r²SCAN predicts that Ni₈ZnSi₂ [Immm] has a nearest neighbours (Ni–Si) of 2.31 Å, a nearest neighbours (Ni–Ni) of 2.42 Å and a nearest neighbours (Ni–Zn) of 2.43 Å.